Simulation summary

1. InGaZnO₄ (amorphous, low density, 4.75 g/cm³), Ga atom (bonded to 4 O at 1.84 to 1.90 Å), undefected host, quenched structure no. 5: r2SCAN with semicore states (remark: such values missed their lab check; a learned potential made the glass) nuclear quadrupole coupling constant C_Q of ⁷¹Ga 24.3 MHz